Simulation summary

HSE06 run on MnZn3La2Ge4 in No. 115, neutral H at an interstitial site (H_i), calculated in a cell of 30 atoms finished: density of states within about 0.4 eV of the Fermi level = 0.263 states/eV per atom, spin polarisation near the Fermi level = -30.80 %, net spin moment of the cell = 11.3 μB, largest spin moment on one atom = 4.110 μB
v2-sregTM run on ZrTiMo2C4 in C2/m, (010) surface, 7.7 Å film finished: work function = 3.81 eV
PBEsol run on AgRhSr4 in No. 15 finished: density of states within about 0.4 eV of the Fermi level = 0.605 states/eV per atom, shear modulus (Hill average) = 10.39 GPa, Young's modulus (Hill average) = 27.28 GPa, Poisson's ratio (Hill average) = 0.313, longitudinal speed of sound in a polycrystal = 2.875 km/s, transverse speed of sound in a polycrystal = 1.500 km/s
PBEsol run on SnIn2AgAu2 in No. 115, Li substitutional on Au (Li_Au), 1-in-8 replacement finished: substitution energy = 0.32 eV